Calculated properties

Task: estimate the r2SCAN result for interstitial H paired with C replacing As in zincblende GaAs (F-43m) (in the q = 0 charge state) (remark: such values missed their lab check; one k-point can split like atoms by about 0.3 eV).
Answer: initial-state As 3d binding-energy shift from the perfect crystal (mean over 4 atoms 3.9 Å from the defect's centre, the lower in value of 2 sorts there) -0.06 eV, initial-state As 3d binding-energy shift from the perfect crystal (mean over 3 atoms 3.9 Å from the defect's centre, the higher in value of 2 sorts there) 0.20 eV and initial-state As 3d binding-energy shift from the perfect crystal (mean over 3 atoms 4.2 Å from the defect's centre) -0.12 eV